DFT results

amorphous InGaZnO4 of low density (5.24 g/cm³), In atom (bonded to 4 O; 3.98 Å from the defect) at an O vacancy (charge 0; the missing O was bonded to 2 Ga and 1 Zn; nearest metals Zn at 1.5 Å, Ga at 1.5 Å, Ga at 2.6 Å, In at 3.3 Å and In at 3.8 Å) by LAK on r2SCAN geometries (remark: such values missed their lab check, which had only other elements; a learned potential made the glass; includes a lasting rearrangement of the glass) -> quadrupole coupling C_Q of ¹¹⁵In 333 MHz